DFT results

MACE-MPA-0 (machine-learned potential) predicts that MgHg2S3 [Cc] (+1.2% axial strain in the [010] direction) has a lowest zone-centre optic mode frequency (negative when imaginary) of 26.93 cm-1.
DFT (r2SCAN) gives AuPt2Zn [I-4m2] ((001) plane strained biaxially by -1%) a lowest zone-centre optic mode frequency (negative when imaginary) of 84.66 cm-1.
hybrid DFT (HSE06) predicts that LaPdInGa2 [I-4m2] (same cell size and shape as LaPdHgGa2) has a lowest zone-centre optic mode frequency (negative when imaginary) of 34.11 cm-1.
PET-OMAD-S (machine-learned potential) predicts that WMoSi2 [P-6m2] has a lowest zone-centre optic mode frequency (negative when imaginary) of 154.9 cm-1.
vdW-DF-C09 gives SnGe2Si5 [I-42m] a lowest zone-centre optic mode frequency (negative when imaginary) of 84.20 cm-1.
r2SCAN+rVV10 gives PdTeO3 [P21/m] ((001) plane strained biaxially by -0.5%) a lowest zone-centre optic mode frequency (negative when imaginary) of 87.25 cm-1.
DFT-PBEsol predicts that SrNiAuCd [R3m] has a lowest zone-centre optic mode frequency (negative when imaginary) of 70.09 cm-1.
DFT (r2SCAN) gives Mg2AgInSe4 [I-42m] a lowest zone-centre optic mode frequency (negative when imaginary) of 46.50 cm-1, a one-third of the trace of the high-frequency dielectric tensor of 5.593 and a directionally averaged long-wavelength refractive index of 2.365.